First-principles data

Formula & Symmetry & Theory & Formation energy [eV/atom] \\
\hline
CuBiO2 & P21/m & rev-vdW-DF2 & -1.04 \\